Computed values

Crystal & Symmetry & System & Theory & Remark & Electron-phonon resistivity at 300 K [uOhm cm] \\
\hline
TaCo$_{2}$B$_{4}$ & Immm & - & r2SCAN & - & 8.2 \\
ZrPdSi$_{2}$ & R$\bar{3}$m & - & r2SCAN & - & 23.1 \\
Zr$_{2}$W$_{2}$C$_{3}$ & Imm2 & in the Ti$_{2}$W$_{2}$C$_{3}$ lattice & PBEsol & - & 32.1 \\
titanium arsenide (TiAs) & P6$_{3}$/mmc & P = 2.5 GPa & r2SCAN & - & 34.1 \\
VRh & Cmcm & - & PBEsol & - & 55.3 \\
Ag$_{4}$CuSi & P4/mmm & - & r2SCAN & - & 10.7 \\
ScHf3Zr2 & P-62m & - & r2SCAN & - & 41.6 \\
trigonal BaSi2 & P-3m1 & +5.4% shear strain between [0001] and [1-100] & r2SCAN & - & 33.6 \\
Mg$_{4}$HfAg & P4/mmm & - & PBEsol & doubtful & 15.0 \\
MgHf3N4 & Pm-3m & - & PBEsol & - & 13.3 \\
Hf4InGeN2 & P-6m2 & - & r2SCAN & - & 32.8 \\
MgTiZr2C & P4/mmm & on the lattice of MgScZr2C & PBEsol & - & 38.2 \\
MgLaPtAu & R3m & - & r2SCAN & - & 16.6 \\
W$_{3}$VC$_{4}$ & P$\bar{6}$m2 & - & PBEsol & - & 30.8 \\
Ru5Cu3 & Amm2 & - & PBEsol & - & 49.6 \\
Zn$_{2}$Sc$_{2}$Zr & I4/mmm & in the Mg$_{2}$Sc$_{2}$Zr lattice & PBEsol & - & 81.3 \\
Ti$_{5}$Rh & P4/mmm & - & r2SCAN & - & 61.2 \\
TaNi$_{2}$B$_{2}$ & I4/mmm & - & PBEsol & - & 11.9 \\
TiTaV$_{2}$Ge$_{2}$ & P4mm & - & PBEsol & - & 24.0 \\
WTi$_{4}$C$_{5}$ & I4/m & - & PBEsol & - & 21.1 \\
Y$_{2}$N & R$\bar{3}$m & - & r2SCAN & - & 46.6 \\
V$_{3}$WSi$_{2}$ & Fmm2 & in the Ta$_{3}$WSi$_{2}$ lattice & r2SCAN & doubtful & 146.3 \\
LaRuCoAs$_{2}$ & I$\bar{4}$m2 & in the SrRuCoAs$_{2}$ lattice & PBEsol & - & 41.8 \\
Ti$_{4}$Al & I4/m & - & r2SCAN & doubtful & 114.2 \\